Simulation summary

| formula | case | functional | remark | energy of the transition state relative to the neutral passivated site alone and an electron at the conduction edge of Si [eV] |
|---|---|---|---|---|
| SiO2/Si(001) interface with a Si dangling bond backed by two Si and one O (model 3) | 0.7 Å into the Si from interface 2, total charge -1, reaction: Si-H → bare Si + H in a nearby bond | HSE06 hybrid DFT | one path at one site in one model; more than one step, with one saddle converged; this method missed its lab check | 3.17 |